| Formula | Space group | Method | Formation energy from the elements [eV atom⁻¹] |
|---|---|---|---|
| Li7O2Cl3 | I4/mmm | r²SCAN | -2.01 |
| C30H28S2 | P-1, #2 | r²SCAN+rVV10 | 0.03 |
| Sr2Pd3GaAl4 | P-4m2, #115 | r²SCAN | -0.67 |
| La8PdSn2 | C2/m, #12 | r²SCAN | -0.52 |